DFT results

O-deficient site (V_O) with added N close to the a-Al$_2$O$_3$/a-InGaZnO$_4$ interface, 1.2 Å into the a-Al$_2$O$_3$ from interface 1 | r²SCAN (remark: one site in one model; the glass itself may hold the carrier; the same calculation in HSE06 missed its lab check) | (0/-1) charge transition level above the a-InGaZnO$_4$ VBM 1.38 eV
oxygen vacancy (V_O) close to the interface between amorphous SiO$_2$ and amorphous InGaZnO$_4$ (model 2), 2.3 Å deep in the a-InGaZnO$_4$ layer measured from interface 1, bonded to 1 Ga, 1 In and 1 Zn | r²SCAN (remark: one site in one model; a metastable level in HSE06; the glass itself may hold the carrier; includes a wider rearrangement of the stack; the same calculation in HSE06 missed its lab check) | (+1/0) charge transition level above the a-InGaZnO$_4$ VBM 1.23 eV